## hexagonal boron nitride, defect pair of antisite B on the N sublattice and antisite B on the N sublattice, at the measured lattice, charge +1, spin 1/2, about Cs symmetry, nucleus: B with 1 N at 1.33 Å and 2 B at 1.56 to 1.57 Å, 1.56 Å from the atom with the most spin
HSE results
remark: in a test radical the isotropic part was over 25% off the all-electron value
isotropic ¹¹B hyperfine coupling a: -8.56 MHz
axial ¹¹B hyperfine coupling b (A∥ = a + 2b): 6.13 MHz